* Li2Sr2PAs (P-6m2): r2SCAN+D3(BJ) CBM effective mass 0.45 m_0
* Ag1 As1 Ca1 O4 (I-4, #82): HSE06 CBM effective mass 0.50 m_0
* CsAlH2 (Cmcm): PBEsol lowest q = 0 optical phonon frequency ν_opt (minus sign if imaginary) 52.94 cm-1
* As1 P1 S4 Sc6 (C2/m, #12): PET-MAD-S 1.6 (machine-learned potential) isotropic aggregate VS 3.906 km s⁻¹, θD^el 488.7 K
* C1 Ge4 Sn1 (I-4m2, #119), 1 GPa: r²SCAN volume change -1.227 %
* zircon-type ScAsO4 (I41/amd): PBEsol calculated min. direct gap 3.601 eV
* ordered Ba0.8Ca0.2Se (R-3m, #166), [0001]–[1-100] shear strain: +3.38%: r²SCAN (remark: without LO-TO splitting) highest Γ-point phonon frequency 217 cm-1
* Ru1 Ta1 V2 (F-43m, #216): PBEsol (remark: without LO-TO splitting) highest Γ-point phonon frequency 283 cm-1